{"formula": "bixbyite indium oxide", "case": "(Mo(In) + F(i)) complex, charge 0, spin 1, on the In site with 6 O at a mean 2.19 Å, about C1 symmetry, nucleus: In with 6 O at 2.17 to 2.22 Å, 3.39 Å from the atom with the most spin", "xc": "HSE06", "quadrupole coupling eQVzz/h of ¹¹⁵In [MHz]": 166, "field-gradient asymmetry η": 0.11, "net spin on the atom (in its Voronoi cell) [electrons]": 0.008, "net s spin on the atom (in its PAW sphere) [electrons]": 0.008, "net p spin on the atom (in its PAW sphere) [electrons]": 0.002}